DFT results

With r2SCAN on r2SCAN+rVV10 geometries, we obtain for a surface N atom (bonded to 2 H and Si, and to Ga of the adsorbate; donating 2 H bonds to N; 0.1 Å below the adsorbate-free surface's top heavy atom) beside intact adsorbed GaCl3 on β-Si3N4 (0001) with surface densities of 6.0 nm⁻² for NH2 and 6.0 nm⁻² for NH (coverage 0.67 per nm²) a ground-state Bader charge of N of -1.63 e and a QTAIM charge of N in the presence of the core hole, including the hole's charge of -1.46 e.